1. TlSbS2 [R3]: DFT (r2SCAN) calculated band gap 1.44 eV; vs observed: TlSbS2 (P-1): band gap 1.56 eV (300 K, indirect, reflectivity)
2. trigonal Mg₂ZnAs₂ [#156]: a calculation of effective masses (r2SCAN on HSE06's structure, without spin-orbit coupling) hole mass in the lightest direction 0.15 mₑ, hole mass in the heaviest direction 1.35 mₑ, holes' distance to the next band at their edge 0.15 eV, electrons' least distance to the next band, among the states near their edge 1.10 eV, holes' least distance to the next band, among the states near their edge 0.06 eV, mean mass of the heavier carrier in r2SCAN 0.38 mₑ
3. AlB2-type YB2 [P6/mmm]: DFT (r2SCAN) net moment 0.00 μB/atom
4. orthorhombic BiOF [#57]: r2SCAN+D4 energy of formation -1.99 eV/atom
5. Sr2GeSe4 [Ama2]: r2SCAN+rVV10 energy of formation -1.51 eV/atom
6. tetragonal YScCo₄Ge₂Si₂ [#123]: r2SCAN, for the best-conducting or the mean polarisation (remark: above a zero of ε1 at 1.76 eV that is too damped to count) energy of the lowest plasmon for the best-conducting or the mean polarisation 18.78 eV
7. cubic SrPd₃H [#221]: DFT (r2SCAN) net moment 0.00 μB/atom
8. TlSn2Se2Cl [Pmn21]: hybrid DFT (HSE06) calculated band gap 1.03 eV
9. orthorhombic V₂BC [#63]: DFT (LDA) depth of absorption at 30.4 nm by TDDFT 15.8 nm, depth of absorption at 58.4 nm by TDDFT 6.7 nm, reflectance at 30.4 nm by TDDFT 0.61 %, reflectance at 58.4 nm by TDDFT 27.6 %
10. tetragonal CsRhPt₃P₂ [#129]: DFT (r2SCAN) calculated band gap 0.00 eV
11. Li8GeO6 [C2]: hybrid DFT (HSE06) calculated band gap 5.50 eV
12. tetragonal Li₁₀Sc₃TeI₁₇ [#120]: DFT (r2SCAN) energy of formation -1.38 eV/atom
13. orthorhombic AcPdSn [#62]: DFT (r2SCAN) volume 26.4 Å³/atom
14. tetragonal LaAgBi₂ [#129]: DFT (r2SCAN) volume 28.7 Å³/atom
15. orthorhombic Th₂(CN₂)N₂ [#64]: DFT (r2SCAN) energy of formation -1.46 eV/atom
16. monoclinic FeNi₂P₂ [#12], spin polarisation off: DFT (r2SCAN) volume 11.2 Å³/atom
17. monoclinic UO₂(SO₃) [#11]: DFT (r2SCAN) density 5.17 g/cm³, energy above competing phases 88 meV/atom, cohesive energy 5.58 eV/atom
18. TaH2 [P63mc]: DFT (r2SCAN) density 13.19 g/cm³, states at Fermi level 0.21 per eV per atom
19. cubic NaMgBO₃ [#198], element: Na: a learned potential, harmonic, on a structure that the potential relaxed and DFT didn't lowest optical phonon at Γ (negative if imaginary) by a learned potential 144 cm⁻¹, highest phonon at Γ without the LO shift by a learned potential 1341 cm⁻¹, lowest phonon among the waves that double the cell (negative if imaginary) by a learned potential 89 cm⁻¹, most imaginary phonon (negative, or 0 if there is none) by a learned potential 0 cm⁻¹, top of the phonon spectrum by a learned potential 1421 cm⁻¹, mean phonon frequency by a learned potential 489 cm⁻¹
20. hexagonal Pt₃HgIn₂ [#191]: r2SCAN+rVV10 highest plasma frequency of any direction 8.00 eV, difference between the highest and the lowest plasma frequency 4.14 eV
21. orthorhombic Na₆BiTeF [#63]: DFT (r2SCAN) electronic permittivity 5.96, lowest optical vibration 48 cm⁻¹, highest vibration at Γ, with the longitudinal shift 352 cm⁻¹, frequency of Na in step with its own copies 153 cm⁻¹
22. KNaTeO3 [R3c], wavelength: 1064: at 1064 nm, r2SCAN carried to HSE06's gap by Miller's rule phase-matched effective d at 1064 nm in the best direction 3.60 pm/V, phase-matched d²/n³ at 1064 nm 2.723 pm²/V², powder's d at 1064 nm 3.95 pm/V, largest d for like polarisations at 1064 nm 5.27 pm/V
23. hexagonal La₂Ni₂I [#187]: r2SCAN+rVV10 lowest plasma frequency of any direction 1.44 eV, highest plasma frequency of any direction 2.80 eV, root-mean-square Fermi velocity 2.60 10⁵ m/s, resistivity times mean free path 22.4 10⁻¹⁶ Ω m², resistivity times mean free path, along the best axis 17.2 10⁻¹⁶ Ω m², resistivity times mean free path, along the worst axis 56.9 10⁻¹⁶ Ω m²
24. GeBr2 [P-3]: r2SCAN+rVV10 lowest optical vibration 20 cm⁻¹, highest vibration at Γ, with the longitudinal shift 227 cm⁻¹
25. tetragonal KNaMgTiO₄ [#82]: DFT (PBEsol) strongest Raman line above 50 cm⁻¹ 756 cm⁻¹, scattering efficiency of the strongest Raman line above 50 cm⁻¹ 86.6 10⁻⁹ per cm and steradian, scattering efficiency of all the Raman lines above 50 cm⁻¹, longitudinal ones aside 200.6 10⁻⁹ per cm and steradian, share of the strongest Raman line in the area of all above 50 cm⁻¹, longitudinal ones aside 43 %, highest vibration at Γ, without the longitudinal shift 756 cm⁻¹
26. trigonal Cs₄Pd₇H₄ [#164]: DFT (r2SCAN) volume 21.1 Å³/atom
27. tetragonal LiGaTiS₄ [#82]: DFT (r2SCAN) density 2.64 g/cm³, energy above competing phases 125 meV/atom, cohesive energy 4.19 eV/atom
28. orthorhombic CaSnI₄ [#51]: mBJ calculated excess of the least direct gap over the band gap in mBJ 0.08 eV
29. monoclinic K₂SnGeH₆ [#6], gap: G0W0, wavelength: 1550, thickness: 500: r2SCAN+rVV10 calculated Kane energy of the transition across the least direct gap 1.63 eV
30. Na2SbAsSe4 [C2]: r2SCAN+rVV10 density 4.51 g/cm³, energy above competing phases 8 meV/atom, cohesive energy 3.05 eV/atom
31. CaBrCl [Pmn21]: r2SCAN+rVV10 energy above competing phases 35 meV/atom
32. Br3F [Cm]: r2SCAN+rVV10 density 4.07 g/cm³, cohesive energy 1.61 eV/atom